Calculated properties

TiRh5As in P4/mmm, Ru substituting for Rh (11-fold site), 1 in 20 | r²SCAN (remark: doubtful: the average over energy may be far from the value at the Fermi level itself, and can even change the other way) | density of states within about 0.4 eV of the Fermi level 0.776 states/eV per atom